In2GeO2N2 (space group Imma), (001) surface; r2SCAN+rVV10; surface energy: 1.0 J/m²
In4Bi3 (211) surface (space group I-43d); r²SCAN; surface energy: 0.4 J/m²
β-selenium(IV) oxide (110) surface; r2SCAN+rVV10; surface energy: 0.4 J/m²
RaAu (space group Pm-3m), (110) surface; r²SCAN; surface energy: 0.4 J/m²
ordered Cs2Te1.5S1.5 (011) surface (space group P21); r2SCAN+rVV10; surface energy: 0.3 J/m²
mercurous tungstate (Hg2WO4) (space group P21/c), (110) surface; r²SCAN; surface energy: 0.3 J/m²
Mg2InSbTe2 (01-14) surface (space group P3m1); r2SCAN+rVV10; surface energy: 0.5 J/m²
TiSi5O12 (11-2) surface (space group C2); r²SCAN; surface energy: 1.4 J/m²
W(TeO3)3 (space group P63), (0001) surface; r2SCAN+rVV10; surface energy: 0.5 J/m²
nitrogen(III) fluoride (NF3) (space group Fd-3), (110) surface; r2SCAN+rVV10; surface energy: 0.0 J/m²
AgAlSnSe4 (110) surface (space group I-4); r2SCAN+rVV10; surface energy: 0.7 J/m²
YBeGe2 (001) surface (space group Cmcm); r2SCAN+rVV10; surface energy: 0.7 J/m²
Ta5Nb2 (21-31) surface (space group P6/mmm); r²SCAN; surface energy: 2.4 J/m²
BeMoO4 (space group I-4), (112) surface; r²SCAN; surface energy: 0.3 J/m²
MgGa2SiAs4 (001) surface (space group I-42m); r²SCAN; surface energy: 0.9 J/m²
CuHg2AlTe4 (110) surface (space group I-42m); r²SCAN; surface energy: 0.3 J/m²
rock-salt cadmium telluride (100) surface (space group Fm-3m); r2SCAN+rVV10; surface energy: 0.4 J/m²
B20 manganese monosilicide (110) surface; r²SCAN; surface energy: 1.8 J/m²
vanadium dioxide(B), (100) surface; r²SCAN; surface energy: 0.8 J/m²
silicon carbide (SiC) (space group Pbam), (100) surface; r²SCAN; surface energy: 2.2 J/m² [experimental value: SiC (phase not stated): mean surface energy = 2.8 J/m² (ceramic)]
SiO2 (space group I-42d), (100) surface; r²SCAN; surface energy: 1.3 J/m² [experimental value: SiO2 (amorphous): mean surface energy = 0.26 J/m² (296 K, total surface energy, anhydrous, heat of solution)]
defect chalcopyrite zinc indium telluride (101) surface; r2SCAN+rVV10; surface energy: 0.5 J/m²
Rb2SnBr2F2 (010) surface (space group Pnma); r2SCAN+rVV10; surface energy: 0.1 J/m²
Ca2SmTaO6 (space group P21), (011) surface; r²SCAN; surface energy: 1.3 J/m²
VMn2Co3Ge3 (011) surface (space group Pnma); r²SCAN; surface energy: 1.7 J/m²
BePdSe2 (space group P-4m2), (100) surface; r²SCAN; surface energy: 0.8 J/m²
scandium metaphosphate (ScP3O9) (space group Cc), (110) surface; r²SCAN; surface energy: 1.0 J/m²
CsAgSe (11-20) surface (space group P63/mmc); r2SCAN+rVV10; surface energy: 0.4 J/m²
Zn2Ni3O8 (111) surface (space group P4332), without spin polarization; r2SCAN+U (remark: may be polar); surface energy: 1.6 J/m²
Fe8Co7Ni (112) surface (space group P4/mmm); r²SCAN; surface energy: 2.7 J/m²
wurtzite cadmium selenide (10-10) surface; r²SCAN; surface energy: 0.3 J/m²
Tl5SrTiNbSe8 (space group P21), (20-1) surface; r2SCAN+rVV10; surface energy: 0.3 J/m²